Computed values

Fe4CoNi3 in P4mm; PET-OMat-S (machine-learned potential); lowest zone-center optical phonon frequency (negative if imaginary) 60.22 cm⁻¹
Cd2PbGeAs4 in I-4; WC; lowest zone-center optical phonon frequency (negative if imaginary) 34.56 cm⁻¹
CuAu-ordered Ga2SbAs in P-4m2, +1% biaxial strain in the (001) plane, other dimensions held; GGA-PBE; lowest zone-center optical phonon frequency (negative if imaginary) 62.75 cm⁻¹
Al₆P₅N in P31m, ε_biax = +1.2% in the (0001) plane; GGA-PBEsol; lowest zone-center optical phonon frequency (negative if imaginary) 110.7 cm⁻¹; ⟨ε_∞⟩ 8.506; long-wavelength index of refraction (isotropic average) 2.916
InGaSeTe in P6̄m2, P = 4 GPa; MACE-MPA-0+D3(BJ) (machine-learned potential); lowest zone-center optical phonon frequency (negative if imaginary) 18.87 cm⁻¹
RuFeTe4 in P2/m, +1% uniaxial strain along [010]; LDA; lowest zone-center optical phonon frequency (negative if imaginary) 109.2 cm⁻¹
GeSi₅ in I4̄m2; PET-MAD-S 1.6 (machine-learned potential); lowest zone-center optical phonon frequency (negative if imaginary) 122.0 cm⁻¹
V₄S₇Se in R3m; SevenNet-l3i5 (machine-learned potential); lowest zone-center optical phonon frequency (negative if imaginary) 41.33 cm⁻¹